First-principles data

HfF4(100), ligand transfer F* + SiCl2(CH3)2 → Cl* + SiFCl(CH3)2, which hands Cl to a top Hf atom (originally bonded to 6 F), 1.52 nm² cell by r2SCAN+rVV10 -> Cl-Hf distance of the newly formed bond in the product 2.30 Å